| Formula | System | Method | Remark | Result |
|---|---|---|---|---|
| a-InGaZnO4 model prepared by cooling at 3 K/ps | O atom (neighbours Zn at 1.84 Å (which has 4 O), Zn at 1.91 Å (4 O), In at 2.03 Å (5 O); 2.3 Å from the defect) at an O vacancy holding one H (charge -1; as H on metal; the missing O was bonded to 2 In and 1 Zn; nearest metals In at 1.8 Å, In at 1.8 Å, Zn at 2.0 Å, Ga at 3.0 Å and Ga at 3.4 Å) | r2SCAN meta-GGA | such values missed their lab check; a learned potential made the glass; metals trap two of the electrons, and in HSE06 such forms are almost never as stable as charge +1 | quadrupole coupling C_Q of ¹⁷O 4.76 MHz; field-gradient asymmetry η 0.38 |
| 2-atom W cluster on α-cristobalite SiO2(101) at 4.9 F nm⁻² | - | r2SCAN+rVV10 | this method missed its lab check; reactions weren't searched for, so a lower one may exist | energy of a form that breaks surface bonds, relative to the lowest intact form -0.76 eV |